Calculations on an H atom (neighbours In at 1.87 Å (which has 4 O), In at 2.02 Å (6 O), In at 2.16 Å (5 O); nearest O at 2.28 and 2.29 Å) at interstitial H (charge -1; as H on metal; nearest metals In at 1.9 Å, In at 2.0 Å, In at 2.2 Å, In at 3.2 Å and Zn at 3.3 Å) in a-In-Zn-O (cation ratio In:Zn = 5:1) with HSE06 on r2SCAN geometries (remark: such values missed their lab check, which had only other elements; a learned potential made the glass; usually not the lowest form at this charge) yield a ²H quadrupolar coupling constant (C_Q) of 0.048 MHz and an asymmetry parameter of the nuclear quadrupole interaction of 0.75. Calculations on CO on Ru(10-15) (surface cell area 1.35 nm²) with optB88-vdW//rev-vdW-DF2 yield an integral adsorption energy per adsorbate at 15.5 nm⁻² (negative if bound) of -1.41 eV. Calculations on a Si dangling bond (backed by two O and one Si) near the interface of SiO2 on Si(001) (model 2) (0.9 Å into the amorphous SiO2 from interface 1, total charge 0, reaction: Si-H + H2O → Si-OH + H2) with HISS + transition-state theory with a kT/h prefactor (remark: one path at one site in one model; not checked against measurements) yield a log10 of the zero-point-energy-corrected forward reaction frequency in Hz (s⁻¹) at 125 °C of -6.5 and a log10 of the zero-point-energy-corrected forward reaction frequency in Hz (s⁻¹) at 400 °C of 1.6. With r2SCAN+rVV10, we obtain for V_MoV_S vacancy complex on adjacent sites in freestanding monolayer 2H-MoS<sub>2</sub> a favored charge state with the Fermi energy at the gap centre of 0.00 e. With r2SCAN, we obtain for tetragonal Hf<sub>2</sub>Pd (I4/mmm) (r2SCAN-optimized geometry) a mean Fermi velocity v<sub>F</sub> of 5.57 ×10⁵ m/s. With r2SCAN on r2SCAN+rVV10 geometries, we obtain for an O atom (bonded to 2 Si of the surface) of reacted N2O (split into N2 (with no bond to the surface) and O (on Si)) on Si(100)-(2×1) with the dangling bond of every dimer atom saturated by one H (areal coverage of 0.85 per square nanometer) (remark: other products may be lower) a ground-state QTAIM charge of O of -1.63 e, an atoms-in-molecules (AIM) charge on O with the core vacancy present and its charge counted of -0.95 e and a ΔN<sub>Bader</sub> of the adsorbate (core-hole state minus ground state, overestimates charge transfer) of 0.31. Calculations on Sn_Ga+F near the a-SiO<sub>2</sub>/a-InGaZnO<sub>4</sub> interface (model 2) (at a depth of 2.5 Å in amorphous InGaZnO<sub>4</sub> from interface 1) with HSE06 (remark: one site in one model) yield a net spin moment of the cell at charge 0 of 0.00 μ_B. Calculations on the O + Cd system (two neutral atoms in free space) (for the lowest-energy unrestricted determinant found) with scalar-relativistic r2SCAN yield a difference between the numbers of majority- and minority-spin electrons at 1.1 Å of 0.00, a difference between the numbers of majority- and minority-spin electrons at 1.2 Å of 0.00, a difference between the numbers of majority- and minority-spin electrons at 1.3 Å of 0.00, a difference between the numbers of majority- and minority-spin electrons at 1.4 Å of 0.00, a difference between the numbers of majority- and minority-spin electrons at 1.5 Å of 0.00 and a difference between the numbers of majority- and minority-spin electrons at 1.6 Å of 0.00. Calculations on a SrTiO<sub>3</sub>/BaZrO<sub>3</sub> superlattice (perovskite structure, (001) orientation) (2 and 2 cation planes in turn, stress-free, space group Pc, pseudocubic axes a ≤ b) with PBEsol on r2SCAN+rVV10 geometries (remark: not checked against measurements) yield a site-averaged aa component of the O Born effective charge tensor of -2.80 e, an average Born dynamical charge of O along b of -2.80 e and a site-averaged BEC of O along c of -2.97 e. Calculations on the dissociation step *Rh(C<sub>2</sub>H<sub>5</sub>)(CO)<sub>2</sub> → *Rh(CO)<sub>2</sub> + *C<sub>2</sub>H<sub>5</sub> on the (110) facet of RhAl terminated by both Al and Rh with harmonic transition-state theory on RPBE//rev-vdW-DF2 yield a log10 k<sub>fwd</sub> (s⁻¹) at 200 °C of 6.7, a log10 k<sub>fwd</sub> (s⁻¹) at 300 °C of 7.8, a log10 k<sub>fwd</sub> (s⁻¹) at 400 °C of 8.6 and a log10 k<sub>b</sub> (s⁻¹ per site, unit coverages) at 300 °C of 5.1. Calculations on single Pd adatom on a free-standing pristine 1T-PtSe<sub>2</sub> monolayer with rev-vdW-DF2 on r2SCAN+rVV10 geometries (remark: not checked against measurements; may not be converged) yield a permeation barrier across the sheet, referenced to the landing site of 2.14 eV. With rev-vdW-DF2, we obtain for Hf(OEt)4 adsorbed on Mo(110), with half a layer of O in threefold hollows (2×1) (associative (non-dissociative) adsorption at 0.55 nm⁻²) a d<sub>min</sub>(Hf_ads-O_surf) of 2.21 Å. Calculations on polar orthorhombic (Pca21) Hf0.5Zr0.5O2 with Sc on 6.25% of the cation sites and W on 3.12% of the cation sites (stress-free, one quasi-random Zr15Hf14Sc2WO64 cell, single domain, axis 1 the long one and 3 along the polarization as counted from fluorite) with LDA (remark: not checked against measurements) yield an elastic modulus C44 of 89 GPa, an elastic modulus C55 of 94 GPa and an elastic modulus C66 of 133 GPa. Calculations on Mo(NH<sub>3</sub>)(OH)* → Mo(H<sub>2</sub>O)(NH<sub>2</sub>)* on the Mo/N-terminated β-Mo<sub>2</sub>N(001) surface with harmonic transition-state theory on rev-vdW-DF2 (remark: this method missed its lab check on barriers; only an estimate, as no saddle converged; further bonds break past the saddle) yield a log10 k<sub>fwd</sub> (s⁻¹) at 200 °C of 2.4, a log10 k<sub>fwd</sub> (s⁻¹) at 300 °C of 4.4, a log10 k<sub>fwd</sub> (s⁻¹) at 400 °C of 5.7 and a log10 of the reverse rate coefficient in s⁻¹ at 300 °C of 7.1. Calculations on a substrate-free ZrO<sub>2</sub> film with a thickness of 3 cation layers, cut parallel to the (111) plane of the polar Pca21 crystal (polar axis ∥ c, bare, relaxed in-plane cell, as-cut areas, +/− faces defined by as-cut P) with r2SCAN+rVV10 (remark: not checked against measurements; the film left that phase as it relaxed, and what it became depends on the search; the k-mesh can miss a band edge) yield an IE (positive polar face) of 7.43 eV, an ionization potential of the negatively polarized surface of 7.43 eV, an electron affinity (EA) on the face with positive polarisation charge of 2.93 eV, an E<sub>vac</sub> − E<sub>CBM</sub> at the negative polar face of 2.93 eV and a calculated band gap (counting any surface states) of 4.5 eV. With rev-vdW-DF2, we obtain for an overlayer of (CH<sub>3</sub>)<sub>3</sub>CN on Si-terminated TaSi<sub>2</sub>(10-12) (surface cell area 2.04 nm²) (remark: not checked against measurements) an adlayer energy of formation normalized per adsorbate, 3.9 adsorbates per nm², reference gases CH<sub>4</sub>, NH<sub>3</sub> and H<sub>2</sub> of 2.15 eV. Calculations on the gas-phase reaction As(OH)2 → As(OH) + OH with PBE0-D3(BJ) (remark: not checked against measurements) yield a ΔH<sub>diss</sub>(298 K) of the bond of 339.9 kJ/mol and a reaction entropy at a temperature of 298 K and a pressure of 1 bar of 129 J/(mol K). Calculations on the reaction O-H* + O-InMe2* → (O)2InMe* + CH4 (later ligand exchange; following O-H* + InMe3 → O-InMe2* + CH4; the grafted In is bonded to one O of the surface) on OH-covered a-SiO<sub>2</sub> with 4.1 OH nm⁻² (1.45 nm² surface cell) with HSE06-D3(BJ)//r2SCAN+rVV10 (remark: r2SCAN+rVV10 missed its lab check on barriers; one patch of a glass that a learned potential made) yield a reaction barrier of 1.14 eV and a reverse barrier from the adsorbed products of 1.04 eV. With r2SCAN-D4//ωB97X-D3(BJ), we obtain for the gas-phase reaction Ru(C2H5)Cp(CO)2 + SiH(NH2)3 → RuH(C2H5)(CO)2 + Si(NH2)3(cyclo[CHCHCHCHCH]) (second reactant: a molecular model of a hydride on nitride; surface modeled: silicon nitride) (remark: not checked against measurements; the saddle lies below the separated products; another of the model's groups binds in the highest saddle, which may lie too low) a 298 K activation enthalpy for the singlet channel measured from the separated-reactant asymptote of 138.2 kJ/mol. With r2SCAN+rVV10, we obtain for the reaction B2H6(g) → BH3* + BH3(g) (dissociative adsorption) at two bonded surface atoms (bare Ge and bare Ge) on H-covered Ge(110) surface, apart from the reacting sites (1.36 nm² surface cell) an interatomic distance of the newly created B-Ge bond in the reaction product of 2.09 Å. Calculations on interstitial F in a stack of monoclinic ZrO2(010) between TiN(001) electrodes with 5.5 more O per nm² (2.1 Å from the electrode's outer plane at interface 1, 9.2×10¹³ per cm²) with r2SCAN (remark: one site in one model) yield a number of electrons donated to the metal gate by the defect, Bader partitioning of -0.66, a d(F–Ti), shortest bond of the F atom of 2.05 Å and a QTAIM atomic charge of F of -0.78 e. With LAK + Boltzmann transport with a constant mean free path, we obtain for tetragonal LaRu<sub>2</sub>Si<sub>2</sub> (I4/mmm) (r2SCAN-optimized geometry) (remark: the same calculation in r2SCAN missed its lab check; so anisotropic that a polycrystal's value can lie far from the mean) an apparent carrier concentration from the magnitude of the mean Hall coefficient at 295 K of 2.50 ×10²² cm⁻³ and a Hall mobility per nm of mean free path at 295 K of 1.51 cm²/(V s). With r2SCAN, we obtain for an O atom (bonded to 1 Ga and 2 Zn; 3.40 Å from the defect) at interstitial H (charge -1; as a hydroxyl; nearest metals Zn at 2.4 Å, Zn at 2.4 Å, Zn at 2.6 Å, Zn at 2.6 Å and Zn at 2.7 Å) in a-Ga-Zn-O (cation ratio Ga:Zn = 1:5) (remark: such values missed their lab check; a learned potential made the glass; metals trap two of the electrons, and in HSE06 such forms are almost never as stable as charge +1; includes a lasting rearrangement of the glass) a NQCC C_Q for ¹⁷O of -4.72 MHz and an asymmetry parameter of the nuclear quadrupole interaction of 0.87. Calculations on off-center S on the Al site in cubic aluminum (Fm-3m) with RPBE + defect scattering theory yield a residual resistivity increase per at.% of defects, dilute limit of 4.14 μΩ cm per at.%. Calculations on COH adsorbed on the Al-terminated Al<sub>3</sub>Ti(110) surface with rev-vdW-DF2 yield a net atoms-in-molecules (AIM) charge of the adsorbate of -1.63 e, an adsorption-induced work function change at a coverage of one adsorbate per 1.4 nm² of 0.07 eV and a wavenumber of the stiffest harmonic adsorbate mode of 3378 cm⁻¹. With RPBE, we obtain for orthorhombic Ni<sub>5</sub>Al<sub>3</sub> (Cmmm) (with b the longer of the a and b axes) (remark: not checked against measurements) a ballistic conductance per unit area across the (001) plane of 0.637 ×10¹⁵ S/m², a ballistic conductance per unit area across the (100) plane of 0.623 ×10¹⁵ S/m², a ballistic conductance per unit area across the (010) plane of 0.458 ×10¹⁵ S/m², a ballistic conductance per unit area across the (110) plane of 0.562 ×10¹⁵ S/m², a ballistic conductance per unit area across the (101) plane of 0.622 ×10¹⁵ S/m² and a ballistic conductance per unit area across the (011) plane of 0.611 ×10¹⁵ S/m². With ωB97M-V//ωB97X-D3(BJ), we obtain for the gas-phase ion-pair dissociation e⁻ + C<sub>2</sub>HF<sub>5</sub> → C<sub>2</sub>F<sub>5</sub>⁺ + H⁻ + e⁻ (parent molecule: pentafluoroethane) (remark: not checked against measurements) an E<sub>th</sub> (thermochemical, 0 K) of 12.75 eV. With PBE0-D3(BJ)//ωB97X-D3(BJ), we obtain for gaseous Ni(CO) (name: carbonylnickel) (remark: not checked against measurements; the double hybrid and the other functionals disagree) a vertical ionization energy of 7.60 eV. Calculations on W on Ga's site in GaAl7N8 (Cm) (an ordered alloy) with HSE06 (remark: spin-orbit coupling matters here, and is left out; less sure for a partly filled d or f shell; the host's gap may be too narrow) yield a (2+/3+) defect level above the top of the valence band of 1.61 eV, a (2+/3+) defect level below the bottom of the conduction band of 3.62 eV, a (+/2+) defect level above the top of the valence band of 2.20 eV, a (+/2+) defect level below the bottom of the conduction band of 3.03 eV, a (0/+) defect level above the top of the valence band of 3.99 eV and a (0/+) defect level below the bottom of the conduction band of 1.24 eV. With rev-vdW-DF2, we obtain for adsorbed Al(CH<sub>3</sub>CH(CH<sub>2</sub>)CH<sub>3</sub>)Br<sub>2</sub> on the Al-terminated (110) facet of Al<sub>3</sub>Ta a ΔZPE of adsorption of -0.01 eV, a net atoms-in-molecules (AIM) charge of the adsorbate of -0.92 e, an adsorption-induced work function change at a coverage of one adsorbate per 1.4 nm² of 0.27 eV and a wavenumber of the stiffest harmonic adsorbate mode of 2989 cm⁻¹. Calculations on Cr at the Ga position in monoclinic IGZO (P2/m) (Ga and Zn ordered in rows, charge +1, spin 1, about Cs symmetry, nucleus: O with 1 Cr at 1.75 Å and 2 Zn at 2.04 Å, 1.75 Å from the atom with the most spin) with HSE06 yield a Fermi contact hyperfine coupling a<sub>iso</sub> of ¹⁷O of 2.08 MHz, a ¹⁷O dipolar hyperfine coupling T (A∥ = a<sub>iso</sub> + 2T) of -7.11 MHz, an electric quadrupole interaction constant eQV_zz/h of O-17 of 5.52 MHz, a nuclear quadrupole coupling asymmetry η of 0.29, a net unpaired spin inside the atomic Voronoi polyhedron of -0.005 electrons and a l = 0 projected spin population in the atom's PAW sphere of -0.001 electrons. Calculations on a Ga atom (bonded to 5 O; 3.24 Å from the defect) at an O vacancy holding one H (charge -1; as H on metal; the missing O was bonded to 4 Ga; nearest metals Ga at 1.2 Å, Ga at 1.5 Å, Ga at 3.2 Å, Ga at 3.4 Å and Ga at 3.4 Å) in amorphous Ga<sub>2</sub>O<sub>3</sub> (a-Ga<sub>2</sub>O<sub>3</sub>) with r2SCAN (remark: not checked against measurements; a learned potential made the glass; metals trap two of the electrons, and in HSE06 such forms are almost never as stable as charge +1; without the cell's charged background, about 0.2 eV higher per unit of positive charge; with the core hole its sign may differ) yield an initial-state Ga 1s core-level shift (CLS) from the mean Ga binding energy in the defect-free film of 0.11 eV and an initial-state chemical shift of the Ga 1s XPS binding energy from the same atom's defect-free value of -0.04 eV.